Calculated properties

trigonal NbSi3C4 (space group P3m1) by DFT-PBE => density of states N(E) averaged over approximately EF ± 0.4 eV 0.172 states/eV per atom
tetragonal PdNi (space group P4mm) by RPBE => density of states N(E) averaged over approximately EF ± 0.4 eV 1.402 states/eV per atom, spin polarization near EF -57.13 %, largest atomic spin magnetic moment 0.840 Bohr magnetons
trigonal SnHf3Se8 (space group P-3m1), +0.8% (0001) biaxial strain by PBE+D3(BJ) => density of states N(E) averaged over approximately EF ± 0.4 eV 0.185 states/eV per atom, total energy per atom referenced to zero strain 1.193 meV per atom, mean biaxial stress (tension positive) 0.922 GPa
tetragonal NbZrHf2O8 (space group P-4m2), +1.2% (001) biaxial strain by DFT-PBEsol (remark: doubtful: the average over energy may be far from the value at the Fermi level itself, and can even change the other way) => density of states N(E) averaged over approximately EF ± 0.4 eV 0.254 states/eV per atom
orthorhombic Zn6B2C3O3 (space group Pmm2), pressure: 6 GPa by DFT-PBE => density of states N(E) averaged over approximately EF ± 0.4 eV 0.183 states/eV per atom
hexagonal Co6TiGe6 (space group P6/mmm), -1.5% (0001) biaxial strain by DFT-PBEsol => density of states N(E) averaged over approximately EF ± 0.4 eV 0.772 states/eV per atom, total energy per atom referenced to zero strain 7.260 meV per atom, mean biaxial stress (tension positive) -5.925 GPa
monoclinic NiCo2RuSi8 (space group C2/m) by revPBE (remark: doubtful: the average over energy may be far from the value at the Fermi level itself, and can even change the other way) => density of states N(E) averaged over approximately EF ± 0.4 eV 0.391 states/eV per atom
HfTaNbZrO8 (space group Cmm2) by TPSS (remark: doubtful) => density of states N(E) averaged over approximately EF ± 0.4 eV 0.500 states/eV per atom
tetragonal ReWO6 (space group P4/mmm), input geometry: Pmm2, No. 25 by DFT-PBE => density of states N(E) averaged over approximately EF ± 0.4 eV 0.167 states/eV per atom, ΔE relative to P4/mmm 0.00 meV per atom
Mo5Ge3 (space group I4/mcm), +1.6% biaxial strain in the (001) plane by DFT-PBE => density of states N(E) averaged over approximately EF ± 0.4 eV 0.679 states/eV per atom, total energy per atom referenced to zero strain 9.854 meV per atom, mean biaxial stress (tension positive) 6.278 GPa
Ta3AlC2 (space group P63/mmc), +3.6% biaxial strain in the (0001) plane by DFT-PBEsol => density of states N(E) averaged over approximately EF ± 0.4 eV 0.319 states/eV per atom, total energy per atom referenced to zero strain 43.91 meV per atom, mean biaxial stress (tension positive) 13.62 GPa
trigonal Ti4HfSe10 (space group P-3m1), -2.4% (0001) biaxial strain by PBE+D3(BJ) => density of states N(E) averaged over approximately EF ± 0.4 eV 0.313 states/eV per atom, total energy per atom referenced to zero strain 11.08 meV per atom, mean biaxial stress (tension positive) -3.378 GPa